Calculated properties

transition-state theory on optB88-vdW//r²SCAN+rVV10 predicts that RuO4 adsorbed on a full inhibitor layer of ethanol (bound by EtOH → C2H5O* + ½ H2; 5.7 per nm²), less one molecule per cell, on clean (0001) facet of Ru (slab cell with a surface area of 1.57 nm²) (remark: not checked against measurements; the adsorbed precursor is ionized, so this holds only at about one per cell; with estimated vibrations) has an Arrhenius activation energy of molecular desorption at 250 °C of 1.01 eV, a log10(k$_{des}$/s⁻¹) for molecular desorption at 150 °C of 3.3, a log10(k$_{des}$/s⁻¹) for molecular desorption at 250 °C of 5.7 and a log10(k$_{des}$/s⁻¹) for molecular desorption at 350 °C of 7.2.
harmonic transition-state theory on RPBE//rev-vdW-DF2 gives the reaction Mo(HN(CH3)2)(NH)* → Mo(NH)* + HN(CH3)2* on Mo/N-terminated β-Mo2N(001) a 200 °C forward rate constant, log10(k/s⁻¹) of -0.3, a 300 °C forward rate constant, log10(k/s⁻¹) of 2.0 and a 400 °C forward rate constant, log10(k/s⁻¹) of 3.7.
r²SCAN ΔSCF on HSE06 geometries predicts that an In atom (bonded to 3 O at 2.08 to 2.16 Å and 1 N at 2.16 Å; bonded to the added N; 6.0 Å into the amorphous InGa3Zn2O8 from the interface) at an O vacancy with added N (charge -1; 6.2 Å into the amorphous InGa3Zn2O8 from the interface) in a stack of a-HfO$_2$ on a-InGa$_3$Zn$_2$O$_8$ (remark: atoms' shifts narrowly missed their lab check; one small model of the interface; includes a wider rearrangement of the stack) has an In 3d core-level shift with respect to the mean binding energy in the interior of a-InGa$_3$Zn$_2$O$_8$ without the defect of -0.07 eV.
transition-state theory on optB88-vdW//r²SCAN+rVV10 gives the reaction MoCl5 → MoCl5* (between the inhibitors) at a full inhibitor layer of pivalic acid (bound by tBuCOOH → C5H9O* + O* + ½ H2; 2.6 per nm²) on clean (110) facet of Mo (1.54 nm² supercell, gas pressure 10 Pa) (remark: not checked against measurements; from a constrained structure, not a true saddle; other bonds change too; the adsorbed precursor is ionized, so this holds only at about one per cell; the product can fall back, so it assumes a further step that takes 1 s; the top may be a constrained point on the way into the layer; with estimated vibrations) a log10 of the net rate per site in s⁻¹ at 250 °C, ignoring competing reactions of -0.7, a log10 of the net rate per site in s⁻¹ at 400 °C, ignoring competing reactions of -3.7 and a log10 of the net rate per site in s⁻¹ at 550 °C, ignoring competing reactions of -5.6.
HSE gives P$_{\mathrm{Ta}}$ in orthorhombic Ta$_3$N$_5$ (space group Cmcm, No. 63) (Wyckoff position 8f, coordinated by 6 N at 2.09 Å on average) an E(4+/3+) - E$_{VBM}$ of 1.01 eV and an E$_{CBM}$ - E(4+/3+) of 1.26 eV.
r²SCAN gives O$_{\mathrm{i}}$ in cubic Ni$_3$Al (space group Pm$\bar{3}$m, No. 221) (P_O$_2$ = 1 bar, solid solution only, compounds not considered) (remark: not checked against measurements; run without spin, though r2SCAN would give the crystal moments; beyond the dilute limit, so only a formal value) a log₁₀ solubility of O (O/host atomic ratio) at 100 °C of 0.5 and a log₁₀ solubility of O (O/host atomic ratio) at 400 °C of -1.9.
ωB97X-D3(BJ) predicts that gaseous SiF3(Me-amd)⁺ (doublet, cation of: (N,N'-dimethylacetamidinato)trifluorosilane) has a zero-point energy E$_{ZP}$ of 3.838 eV.
r²SCAN predicts that TiB (space group Pnma) (remark: not checked against measurements) has a resistivity–mean free path product for transport along a, constant-λ approximation of 18.2 ×10⁻¹⁶ Ω m², a b-axis ρ₀λ figure of merit in the constant-mean-free-path approximation of 6.00 ×10⁻¹⁶ Ω m², a (ρ₀λ)_c, constant mean free path of 15.6 ×10⁻¹⁶ Ω m² and a direction-averaged ρ₀λ product (constant mean free path approximation) of 10.5 ×10⁻¹⁶ Ω m².
PBEsol (partly with r²SCAN force constants) + T-matrix and Boltzmann transport predicts that Ta on Sn's site in rutile SnO2 (space group P42/mnm) (charge +1, no free-carrier scattering, 1e20 defects/cm³) (remark: the same calculation in r2SCAN missed its lab check on dopants that give free carriers; the defect's scattering is probably a little low) has a κ$_L$ (⊥ c, 300 K) of 26.6 W m⁻¹ K⁻¹ and a phonon thermal conductivity parallel to the c-axis at room temperature of 38.3 W m⁻¹ K⁻¹.
r²SCAN-D4//PBE0-D3(BJ) gives the gas-phase reaction SiF3(NHEt) → SiHF3 + HN=CHMe (remark: not checked against measurements) a reaction enthalpy at 298 K of 168.0 kJ mol⁻¹.
LAK on r²SCAN geometries gives an In atom (bonded to 6 O; 3.30 Å from the defect) at interstitial H (charge -1; as a hydroxyl; nearest metals Zn at 2.3 Å, Zn at 2.5 Å, In at 2.7 Å, In at 2.9 Å and In at 2.9 Å) in In-Zn-O in the amorphous phase (In:Zn at. ratio 2:1) (remark: such values missed their lab check, which had only other elements; a learned potential made the glass; it may ionize in a larger cell; metals trap two of the electrons, and in HSE06 such forms are almost never as stable as charge +1; includes a lasting rearrangement of the glass) an indium-115 quadrupolar coupling C_Q of 253 MHz.
r²SCAN gives Sr_i in amorphous SiO$_2$ (net charge +2, Fermi energy at midgap, cell average over ground-state sites) (remark: not checked against measurements; a learned potential made the glass) a dissolution energy relative to bulk Sr of -2.50 eV and a solution energy relative to an isolated Sr atom of -4.33 eV.
r²SCAN+rVV10 predicts that Pb adatom on a free-standing 1H-WS$_2$ monolayer containing a single top-layer S vacancy (at the first-order saddle point of the penetration path) has a height above the mid-plane of the sheet of -1.65 angstrom, a Bader charge of Pb of 0.54 e, a site-projected moment of Pb (Hirshfeld scheme) of 0.00 μB, a M$_{tot}$ of 0 μB, a shortest Pb-S distance of 2.30 angstrom and a shortest Pb-W distance of 2.57 angstrom.
HISS gives nitrogen substituting for oxygen in amorphous gallium zinc oxide with Ga:Zn = 5:1 (at an O site with original Ga–O bond lengths of 1.85, 1.85 and 1.89 Å, E$_F$ at the CBM, referenced to ½N$_2$ and ½O$_2$) (remark: a learned potential made the glass; not checked against measurements, and a related check on crystals missed; one site in one model) an E$_f$ (q = +1) of 5.87 eV and an E$_f$ (q = -1) of 2.78 eV.
PBE0-D3(BJ)//ωB97X-D3(BJ) gives the gas-phase dissociative ionization e⁻ + Zr(MeCp)(OMe) → Zr(OMe) + MeCp⁺ + 2 e⁻ (remark: not checked against measurements; a ground state's spin is unsure) a 0 K thermochemical threshold energy of 12.49 eV.
RPBE//r²SCAN+rVV10 predicts that the reaction Si-H* + SiH4 → Si-SiH3* + H2 (ligand exchange on a hydrogen-ended surface) on Si(100)-(2×1), with one H on each dimer atom (1.18 nm² cell) (remark: not checked against measurements) has an activation energy from the adsorbed state of 2.51 eV, a saddle-point energy relative to the reactant asymptote of 2.69 eV, a reverse activation energy relative to the adsorbed products of 2.61 eV and a maximum rise in energy from any state to a later one on the full reaction and desorption profile of 2.69 eV.
ωB97M-V//ωB97X-D3(BJ) predicts that the gas-phase dissociation GeCl2(NEtMe)⁺ → GeCl(NEtMe) + Cl⁺ (remark: not checked against measurements; the ion is at best metastable) has a dissociation energy (T = 0 K) of 7.64 eV.
r²SCAN+rVV10 predicts that a full inhibitor layer of aniline (bound by aniline → C6H6N* + H*) on clean, unfunctionalized surface of amorphous HfO$_2$ (A = 1.19 nm², θ = 1.7 molecules nm⁻²) (remark: one patch of a glass that a learned potential made) has a largest opening diameter after removal of the most weakly bound molecule of 6.1 angstrom.
r²SCAN+rVV10 predicts that polar orthorhombic (Pca21) ZrO2 with Cd on 3.12% of the cation sites and compensating vacancies on 1.56% of the O sites (stress-free, one quasi-random Zr31CdO63 cell, uniform polarization reversal with oxygen crossing the cation planes, through Pbcm) (remark: this method missed its lab check; real films switch at far lower fields) has an intrinsic coercive field from the maximum slope of the switching path, forward of 14.2 MV/cm and an E$_c$ (intrinsic, max. path slope, backward) of 14.2 MV/cm.
r²SCAN+rVV10//rev-vdW-DF2 gives the reaction Al(CH3CH(CH2)CH3)3(g) + Ir(CH2CHCH2)3(g) → IrAl(s) + 7 CH3CCH(g) + 7 H2(g) (remark: this method missed its lab check, putting depositions too far uphill) an E$_{elec}$(products) − E$_{elec}$(reactants) of 14.53 eV, a reaction free energy at 200 °C with each gas at 1 bar of 4.06 eV, a reaction free energy at 300 °C with each gas at 1 bar of 2.28 eV and a reaction free energy at 400 °C with each gas at 1 bar of 0.49 eV.
r²SCAN predicts that w-Zn$_{0.67}$Mg$_{0.33}$O:Ca with Ca at 8.33% of cation sites (zero external stress, random alloy modelled by one Zn$_{28}$Mg$_{16}$Ca$_4$O$_{48}$ SQS) (remark: not checked against measurements) has a longitudinal bulk acoustic wave velocity along the c axis, open circuit of 6.64 km s⁻¹.
transition-state theory on rev-vdW-DF2//r²SCAN+rVV10 predicts that the reaction Ru(tmm)(CO)3 → Ru(tmm)(CO)2* + CO (Ru(tmm)(CO)3 = tricarbonyl(trimethylenemethane)ruthenium) at a full inhibitor layer of pivalic acid (bound by tBuCOOH + OH* → C5H9O2* + H2O; 2.8 per nm²) on amorphous SiO$_2$ with 4.1×10¹⁴ OH/cm² (1.45 nm² supercell, gas pressure 10 Pa) (remark: not checked against measurements; one patch of a glass that a learned potential made; the slab has a lower form; with estimated vibrations) has a log k (base 10, k in s⁻¹) for the surface reaction from the adsorbed state at 250 °C of -14.0.
TASK on r²SCAN geometries gives 1.0×10²¹ cm⁻³ Bi-doped SiC (polytype 4H, P63mc, C-site dopant fraction 2.08%) (periodic neutral impurity centers of 3m symmetry, hexagonal site with a first shell of 4 Si, pristine r2SCAN lattice vectors, non-SOC calculation) (remark: not checked against measurements; another form is close in energy, and other methods may prefer it; its carriers are neither clearly free nor bound; the valence band edge is ill-defined) a calculated mean energy of the Bi p level in the gap (above the valence band edge) of 0.23 eV, a calculated bottom of the Bi p level in the gap (above the valence band edge) of -0.01 eV, a calculated top of the Bi p level in the gap (above the valence band edge) of 0.43 eV, an occupancy of the Bi p level in the band gap of 100 % and a share on Bi of the Bi p level in the gap of 29 %.
rev-vdW-DF2//r²SCAN+rVV10 predicts that the reaction Ru(tmm)(CO)3 → Ru(tmm)(CO)2* + CO (Ru(tmm)(CO)3 = tricarbonyl(trimethylenemethane)ruthenium) at a full inhibitor layer of ethanol (bound by EtOH + OH* → C2H5O* + H2O; 4.7 per nm²), less one molecule per cell, on amorphous Ta2O5 with 4.7 OH per nm² (1.27 nm² cell) (remark: not checked against measurements; a higher saddle may lie on the way; from a constrained structure, not a true saddle; one patch of a glass that a learned potential made; the constraint may raise the top; the slab has a lower form) has a ΔE‡ relative to the separated reactants of 3.00 eV, an activation barrier from the adsorbed state of 3.54 eV and a ΔE$_{TS}$ = E$_{TS}$(with inhibitor) − E$_{TS}$(without inhibitor), best site on each surface of 2.12 eV.